Simulation summary

Calculations on Mn7Fe (Fm-3m) with r²SCAN yield a DOS within ~0.4 eV of E_F of 0.782 states/eV per atom, a spin polarization near E_F of -57.70 % and a maximum site-projected spin moment of 3.731 μB.
Calculations on CsClF₆ (R3̄, #148) with r²SCAN-L (remark: doubtful) yield a m_h* (harmonic average over directions) of 4.899 m_e.
With HSEsol, we obtain for LaPd₄Zn₇Ga (Cm, #8) (two dopants in close proximity) (remark: doubtful: the cells may differ in a second way, such as a distortion that only some of them made, so their differences needn't come from the stated change) a DOS within ~0.4 eV of E_F of 0.373 states/eV per atom.
With HSE, we obtain for an iron-on-germanium substitution (FeGe) (5-fold site) in high-temperature Ru₂Ge₃ (1 of 24 replaced) (remark: doubtful: it includes the strain energy of another functional's geometry) an energy of substitution of 1.99 eV.